Computed values

Calculations on the band of the antisymmetric C-H stretch of CH3 bonded to N (the higher in wavenumber of 2 such; one mode per cell) at the reacting site after the step O-H* + (O)2Hf(NEtMe)2* → (O)3Hf(NEtMe)* + HNEtMe (earlier: Hf(NEtMe)4 binds at O-H and loses NEtMe as HNEtMe, then the grafted group loses NEtMe as HNEtMe to another O-H) on amorphous SiO2 with a surface OH density of 4.1 nm⁻² (1.5 nm² surface cell) with rev-vdW-DF2 (remark: such values missed their lab check in r2SCAN+rVV10; one small patch, and a learned potential made the glass; the product may have lower forms) yield a vibrational frequency in the harmonic approximation of 3012 cm^-1.